Computed values

[HSE06 hybrid DFT] near-interfacial nitrogen vacancy in the SiO2/GaN(1-100) system, interface 2, 1.8 Å into GaN, 4×Ga coordination (remark: one site in one model; the defect moves or rebonds away from this site; a charge may be bound only by the small cell; this method missed its lab check): vertical transition level relative to the valence band maximum of GaN, q = +2 → +1 = 1.82 eV, E_relax after vertical transition (+2 → +1) = 1.42 eV, ΔQ (+2/+1) = 2.5 amu^½ Å
[HSE06 hybrid DFT] an N vacancy near the interface of Al2O3 on GaN(0001), 6.2 Å into the GaN from interface 2, the N face, (000-1), of GaN against Al2O3, at a site bonded to 4 Ga (remark: one site in one model; this method missed its lab check): vertical transition level relative to the valence band maximum of GaN, q = 0 → -1 = 3.82 eV, E_relax after vertical transition (0 → -1) = 0.71 eV, vertical transition level relative to the valence band maximum of GaN, q = -1 → 0 = 2.33 eV, E_relax after vertical transition (-1 → 0) = 0.77 eV, ΔQ (0/-1) = 3.0 amu^½ Å
[HSE06 hybrid DFT] interstitial H near the interface of Si3N4 with GaN of either polarity, 5.4 Å into the GaN from interface 2, the N face, (000-1), of GaN against Si3N4, bonded to 1 Ga + 1 N at charge +1, bonded to 3 Ga at charge -1 (remark: one site in one model; one charge is only metastable; the H stays a proton, with its electrons on the stack's own atoms; this method missed its lab check): vertical transition level relative to the valence band maximum of GaN, q = 0 → +1 = 2.46 eV, E_relax after vertical transition (0 → +1) = 0.98 eV, ΔQ (+1/0) = 2.7 amu^½ Å
[HSE06 hybrid DFT] V_N near the Al0.25Ga0.75N/GaN(0001) interface, with the Al0.25Ga0.75N pseudomorphic, 1.6 Å into the Al0.25Ga0.75N from interface 2, the N face, (000-1), of GaN against Al0.25Ga0.75N, at a site bonded to 1 Al + 3 Ga (remark: one site in one model; a metastable level; this method missed its lab check): vertical transition level relative to the valence band maximum of GaN, q = +2 → +1 = 1.39 eV, E_relax after vertical transition (+2 → +1) = 1.00 eV, vertical transition level relative to the valence band maximum of GaN, q = +1 → +2 = -0.33 eV, E_relax after vertical transition (+1 → +2) = 0.72 eV, ΔQ (+2/+1) = 3.7 amu^½ Å